According to WC, YScSb2 [R-3m] has a density of states within about 0.2 eV of the Fermi level of 0.171 states/eV per atom and a mean Fermi velocity of 6.788 10⁵ m/s.
According to DFT (PBEsol), K2ThAu2Te4 [C2/m] (remark: doubtful) has a lattice constant a of 17.84 Å.
According to HSE06 hybrid DFT, Sr2CaMg6Sb6 [P-31m] (remark: doubtful: it includes the strain energy of another functional's geometry) has an energy of mixing from CaMg2Sb2 and SrMg2Sb2 in the P-3m1 structure of 3.248 meV/atom.
According to HSE06 hybrid DFT, AgCu2 [I4/mmm] has a volume of 14.0 Å³/atom.
At the MACE-MPA-0 (machine-learned potential) level, pyrochlore Lu2Ti2O7 [Fd-3m] (at 1.5 GPa) shows a volume of 11.4 Å³/atom.
At the MACE-MPA-0 (machine-learned potential) level, Ga3InP3Sb [Amm2] (remark: without LO-TO splitting) shows a highest zone-center phonon frequency of 343 cm-1.
At the DFT-LDA level, GeSnS3Te [P3m1] (-1.5% biaxial strain in the (0001) plane) shows a computed band gap of 0.00 eV.
According to DFT (PBEsol), KAg3ZrSe4 [P-43m] (ε_[110] = +1.6%, uniaxial) has an energy relative to the unstrained cell of 0.049 meV/atom and a uniaxial stress, positive in tension of 0.037 GPa.
According to G0W0+BSE, Cd2GeO4 [I-42m] has a refractive index at 589 nm with excitons of 1.899.
At the BEEF-vdW level, ditungsten nitride [P63/mmc] (biaxial ε_∥ = +4.5%, (10-10) plane) shows a computed band gap of 0.00 eV.
According to MACE-MPA-0 (machine-learned potential), ScRh3 [P63/mmc] has a bulk modulus of 176 GPa.
At the r2SCAN meta-GGA level, Mg4Mn4Sn2SiGe [Imm2] shows a density of states within about 0.4 eV of the Fermi level of 0.461 states/eV per atom, a spin polarisation near the Fermi level of -20.73 %, a highest zone-centre vibration of the computed cell of 288.1 cm⁻¹, a largest spin moment on one atom of 3.700 μB and an energy of mixing from Mg4Mn4Si3Ge and Mg4Mn4Sn3Ge in the I4mm structure of 17.84 meV/atom.
According to DFT (PBEsol), L12 NbZn3 has a lowest optical phonon at the zone centre (negative if imaginary) of 147.7 cm⁻¹.
According to HSE06 hybrid DFT, Cs2Sn2O3 [R-3m] has a computed smallest direct gap of 1.712 eV and a hole mass (harmonic mean over directions) of 0.272 m_e.
As measured, unstrained ZnTiO3 (R-3) has a band gap of 3.1 eV. According to DD-r²SCANH, LN-type zinc metatitanate (biaxial ε_∥ = -3%, (0001) plane) has a computed band gap of 4.92 eV.
At the rVV10 level, ordered Nb2Te0.75S0.25 [I4mm] shows a volume of 21.8 Å³/atom.